| Formula | Symmetry | System | Method | Remark | top zone-centre optical mode [1/cm] |
|---|---|---|---|---|---|
| RbCsH2Cl4 | I422 | - | MACE-MPA-0 (machine-learned potential) | without LO-TO splitting | 1049 |
| PtHf3S4Te4 | R3m | - | MACE-MPA-0 (machine-learned potential) | without LO-TO splitting | 323 |
| PbMgZnSe3 (lead magnesium zinc selenide) | P3m1 | - | PET-OMat-S (machine-learned potential) | without LO-TO splitting | 285 |
| Co2Pd2Cu3 intermetallic | Imm2 | - | EAM (force field) | without LO-TO splitting | 258 |
| TeAsBr | P3m1 | - | rev-vdW-DF2 | without LO-TO splitting | 227 |
| ZnV4C2As | P-6m2 | - | DFT (PBEsol) | without LO-TO splitting | 701 |
| MgAuF5 (magnesium gold fluoride) | P-1 | - | AM05 | without LO-TO splitting | 628 |
| Y3Tl intermetallic | Pm-3m | (111) plane strained biaxially by +0.75% | DFT (PBEsol) | without LO-TO splitting | 172 |
| MnFe3Al2 intermetallic | P-3m1 | - | SevenNet-l3i5 (machine-learned potential) | without LO-TO splitting | 394 |
| hcp Cd | - | at 3 GPa | PET-OMAD-S (machine-learned potential) | without LO-TO splitting | 124 |
| In2AlN2As | Cm | - | PET-MAD-S 1.6 (machine-learned potential) | without LO-TO splitting | 687 |
| TiCo3B2 (titanium cobalt boride) | P6/mmm | - | PET-OMat-S (machine-learned potential) | without LO-TO splitting | 733 |